DFT results

## tantalum vanadium silicide (Ta$_5$VSi$_2$) [P-4m2, No. 115]
r2SCAN meta-GGA results
ΔE$_f$: -0.30 eV atom⁻¹

## lithium platinum fluoride (Li$_2$PtF$_6$) [P4$_2$/mnm, No. 136], (100) facet, 4.6-Å-thick slab
HSE06 hybrid DFT results
IP: 9.62 eV

## D019 Ti$_3$In [P6$_3$/mmc, No. 194], aluminum on the titanium site (Al$_{Ti}$), site fraction 1/18
r2SCAN meta-GGA results
density of states within about 0.4 eV of the Fermi energy: 1.100 states/eV per atom

## sodium yttrium diphosphate (NaYP₂O₇) [#4], Sb substituting for P (site 1 of 2), 1 of 8 replaced
MACE-MPA-0 (machine-learned potential) results
ΔE$_{sub}$: 4.86 eV

## lanthanum gold aluminum silicide (La$_3$AuAl$_3$Si$_2$) [P-62m, No. 189], (10-10) facet, 6.2-Å-thick slab
HISS results
density of states within about 0.2 eV of the Fermi energy: 0.249 states/eV per atom

## Hf-Ti-W compound Hf$_3$Ti$_2$W [Cmmm, No. 65]
HISS results
V/N: 19.8 Å3/atom

## 6H-Ba$_3$SrTa$_2$O$_9$
OFR2 results
calculated widest gap in the density of states around E$_F$: 4.194 eV
calculated energy gap between occupied and unoccupied states: 4.194 eV

## epsilon-InSe [P-6m2], Zn substituting for In (site 2 of 2), 1 in 16
r2SCAN+rVV10 results
remark: doubtful: the moment doesn't fit the electron count, so bands are partly filled on this k-mesh
cell spin magnetic moment: 0.556 μ_B
maximum site-projected spin moment: 0.038 μ_B

## indium aluminum fluoride (In$_2$AlF$_6$) [C2/m, No. 12], (010) facet, 14.5-Å-thick slab
r2SCAN+D4 results
γ$_{surf}$: 0.35 J m⁻²

## Pb$_7$S$_3$Se$_3$Te [P1, No. 1], gallium on the lead site (Ga$_{Pb}$) (site 2 of 7), site fraction 1/14
r2SCAN meta-GGA results
remark: doubtful: the cells may differ in a second way, such as a distortion that only some of them made, so their differences needn't come from the stated change
average bond length at the dopant site (6 nearest neighbors): 2.958 angstrom

## cesium molybdenum bromide (Cs$_2$MoBr$_6$) [Fm-3m, No. 225], neutral missing bromine atom (V$_{Br}$), supercell of 36 atoms
HSE06 hybrid DFT results
cell spin magnetic moment: 9 μ_B
maximum site-projected spin moment: 2.227 μ_B

## Sc$_4$Te$_4$Se [C2/m, No. 12], bromine on the tellurium site (Br$_{Te}$) (5-fold site), site fraction 1/12
r2SCAN meta-GGA results
density of states within about 0.4 eV of the Fermi energy: 0.476 states/eV per atom

## Ag$_3$SbSe$_3$ [R-3, No. 148], arsenic on the antimony site (As$_{Sb}$), site fraction 1/4
PET-OMAD-S+D3(BJ) (machine-learned potential) results
remark: doubtful: it relaxed to a cell whose proportions differ from the given one's by over 8%
ΔE$_{sub}$: 0.50 eV

## platinum telluride (PtTe$_2$) [C2/m, No. 12], gallium on the platinum site (Ga$_{Pt}$), site fraction 1/12
rVV10 results
unit cell dimension a: 7.015 angstrom
unit-cell parameter b: 4.049 angstrom
lattice parameter c: 6.416 angstrom
average bond length at the dopant site (6 nearest neighbors): 2.879 angstrom
relative variation of the volume per atom: 0.185 %

## CdHg2Te3 [Cmc21]
DFT-LDA results
arithmetic mean of the Voigt and Reuss shear moduli: 12.69 GPa
Hill-averaged Young's modulus: 34.91 GPa
highest Γ-point phonon frequency of the simulation cell: 162.2 cm-1
Poisson's ratio (Hill): 0.376
polycrystalline longitudinal elastic wave velocity v$_l$: 2.965 km/s
aggregate shear-wave velocity V$_S$: 1.321 km/s

## Cd2Zn2S3Se [Amm2], neutral Zn vacancy, 32-atom cell, from the pure elements
r2SCAN meta-GGA results
formation enthalpy: 4.24 eV

## cesium nickel oxide (Cs$_4$NiO$_4$) [C2/m, No. 12]
DFT-LDA results
density of states within about 0.4 eV of the Fermi energy: 0.653 states/eV per atom
spin polarization near E$_F$: -79.98 %
maximum site-projected spin moment: 0.875 μ_B

## InGa$_4$NAs$_4$ [R3m, No. 160], (11-20) facet, 3.9-Å-thick slab
DFT-LDA results
remark: doubtful: it includes the strain energy of another functional's geometry
γ$_{surf}$: 0.61 J m⁻²

## LiVSe2 [R3m], (11-20) surface, 16.8 Å film
DFT (PBEsol) results
IP: 4.54 eV

## lanthanum iodide (LaI$_3$) [Cmcm, No. 63], two-dimensional structure, 2L
HISS results
calculated smallest valence-to-conduction band gap at the same k-point: 3.162 eV

## indium zinc bromide (InZnBr$_3$) [P1, No. 1], neutral zinc-on-indium antisite (Zn$_{In}$) (site 2 of 2), 30-atom supercell, elemental reference states
DFT (PBEsol) results
formation enthalpy: 1.50 eV

## tungsten molybdenum vanadium telluride (W$_2$MoVTe$_8$) [P3m1, No. 156], neutral missing tungsten atom (Va$_{W}$) (site 1 of 2), 36-atom supercell, elemental reference states
rVV10 results
formation enthalpy: 2.41 eV

## Y-Zn-In compound Y$_2$Zn$_2$In [P4/mbm, No. 127], scandium on the yttrium site (Sc$_{Y}$), site fraction 1/12
r2SCAN+D3(BJ) results
ΔE$_{sub}$: 0.26 eV

## Ag-Pd-Sn compound Ag$_2$Pd$_3$Sn [C2/m, No. 12], (010) facet, 8.3-Å-thick slab
r2SCAN meta-GGA results
γ$_{surf}$: 1.24 J m⁻²

## Ir-Pt compound IrPt$_7$ [Fm-3m, No. 225], neutral hydrogen at an interstitial site (H$_{i}$), in the iridium-rich limit, using a cell of 32 atoms
SevenNet-l3i5 (machine-learned potential) results
formation enthalpy: 1.00 eV

## Sc3ZrSn2N2 [P3m1], Mo substituting for Zr, 1 in 4
DFT-LDA results
remark: doubtful: it includes the strain energy of another functional's geometry
ΔE$_{sub}$: 2.41 eV

## La-Ga-Al compound LaGa$_6$Al [P4/mmm, No. 123], nickel on the aluminum site (Ni$_{Al}$), site fraction 1/4
optPBE-vdW results
remark: doubtful: it includes the strain energy of another functional's geometry
ΔE$_{sub}$: -0.98 eV

## Fe-Co-Pt compound Fe$_4$CoPt$_3$ [C2/m, No. 12]
r2SCAN+rVV10 results
density of states within about 0.4 eV of the Fermi energy: 0.709 states/eV per atom
spin polarization near E$_F$: -65.79 %
maximum site-projected spin moment: 3.233 μ_B

## La-In compound La$_3$In$_2$ [Immm, No. 71], (010) facet, 3.7-Å-thick slab
r2SCAN meta-GGA results
density of states within about 0.2 eV of the Fermi energy: 1.846 states/eV per atom

## Ti$_4$Fe$_2$PdPtSb$_4$ [I-4, No. 82]
HSE06 hybrid DFT results
calculated band gap E$_g$: 1.35 eV

## LaRhNiP2 [P4/nmm], (100) surface, 10.2 Å film
r2SCAN meta-GGA results
density of states within about 0.2 eV of the Fermi energy: 0.413 states/eV per atom

## Ca-La-Bi compound CaLaBi$_6$ [P4/mmm, No. 123], arsenic on the bismuth site (As$_{Bi}$) (next to 8 Bi and 4 Ca), site fraction 1/24
r2SCAN meta-GGA results
unit cell dimension a: 4.855 angstrom
lattice parameter c: 10.48 angstrom
average bond length at the dopant site (12 nearest neighbors): 3.391 angstrom
relative variation of the volume per atom: -0.759 %